DFT results

Calculations on Ge3Si2C [Cm] (+3% shear strain between [001] and [010]) with PET-OMAD-S (machine-learned potential) (remark: doubtful: the cells may differ in a second way, such as a distortion that only some of them made, so their differences needn't come from the stated change) yield an energy relative to the unstrained cell of 2.166 meV/atom.
With PET-OMat-S (machine-learned potential), we obtain for rhombohedral ordered In₀.₂Ga₀.₈Sb [R3m] (+2% (0001) biaxial strain) a volume of 32 Å³ per atom.
Calculations on triclinic ordered Ta₀.₅Nb₀.₅WS₄ [P1] ((100) biaxial strain, ε∥ = -3%, ε⊥ = 0) with r²SCAN+D3(BJ) yield a mean distance to the nearest neighbour of 2.400 Å, a shortest distance from Ta to its first shell of neighbours of 2.418 Å and a longest distance from Ta to its first shell of neighbours of 2.437 Å.
With GGA-PBE, we obtain for B2 MgLa [Pm-3m] (-3% (001) biaxial strain) a lowest optical phonon at the zone centre (negative if imaginary) of 198.3 cm⁻¹.
Calculations on monoclinic SnSi₅Ge₆ [C2] (+2% axial strain in the [010] direction) with AM05 yield a volume of 23 Å³ per atom.
Calculations on tetragonal GePb₃ [P-4m2] with PET-MAD-S 1.6 (machine-learned potential) yield an elastic constant C44 of 18.30 GPa.
Calculations on tetragonal ordered GaP₀.₅As₀.₅ [P-4m2] (same cell size and shape as In₂PAs) with GFN1-xTB (tight binding) yield a bulk modulus of 28 GPa.
Calculations on cubic HgFeAl₄Se₈ [F-43m] (+2.25% (001) biaxial strain) with GGA-PBE yield a net magnetic moment of 0.3 μB per atom.
With PET-MAD-S 1.6 (machine-learned potential), we obtain for tetragonal ordered Cd₀.₅Hg₀.₅Te [P-4m2] (+1% axial strain in the [100] direction) a volume of 35 Å³ per atom.
Calculations on trigonal ordered In₀.₅Al₀.₅N [P3m1] (+2% strain along [0001], no Poisson relaxation) with HSE06@PBE yield a computed band gap of 1.7 eV. When In0.5Al0.5N (alloy, wurtzite, P63mc) is measured, the optical gap is 2.56 eV (film, sputtered on sapphire, degenerate n-type 10^20-10^21 cm-3, Burstein-Moss shifted).
With GGA-PBEsol, we obtain for tetragonal Mn₃Co₃Ni₂N₂ [P4mm] a density of 7.990 g/cm³, a mean distance to the nearest neighbour of 1.986 Å, a lattice constant a of 3.692 Å and a lattice constant c of 7.425 Å.
Calculations on tetragonal ordered CdSe₀.₅S₀.₅ [P-4m2] with Stillinger-Weber (force field) yield a volume of 26 Å³ per atom.